First-principles data

Crystal  Symmetry  Theory  Resistivity of a square wire of width 8 nm at room temperature [μΩ cm]
hexagonal CaCu5  P6/mmm  PBEsol  10.3
cubic NbMo3  Fm-3m  PBEsol  15.3
monoclinic RbIn2As2  C2/m  PBEsol  34.8
orthorhombic Ti6ON2  Pnnm  PBEsol  28.3
hexagonal LaPd5  P6/mmm  PBEsol  38.6
rhombohedral TaSe  R-3m  PBEsol  86.3
tetragonal Sn5SbTe4  I4/mmm  PBEsol  94.7
WC-type NbN  P-6m2  PBEsol  78.1
Pd3Se2  R32  PBEsol  42.4
tetragonal Ca2ScPt7P3  I-4m2  PBEsol  63.1
trigonal Zr3C2N  P-3m1  PBEsol  27.6
tetragonal LaTh  P4/mmm  PBEsol  44.6
tetragonal Ti2NbBi  P4/mmm  PBEsol  30.9
monoclinic LaZnAl  C2/m  PBEsol  66.9
tetragonal W3Si4  I4/mmm  PBEsol  38.8
hexagonal ScNi2Ge  P6_3/mmc  PBEsol  19.8